r2SCAN+rVV10 gives the reaction In-O + H2O → In-OH + H-O of one molecule with one In-O bond in amorphous phase of InGaZnO4 (for one 2.12 Å bond chosen for a low-energy transition state, attacked In bonded to 6 O, leaving O bonded to 1 Zn and 2 In at 116° and 138° to that bond) (remark: barely checked against measurements; a learned potential made the glass; other bonds change too; probably about 0.2 eV too low, to judge by coupled cluster on molecules; the search is unsure in glasses with a metal; the attacked bond doesn't fully break) a TS energy (relative to the isolated molecule and bare glass) of -0.21 eV.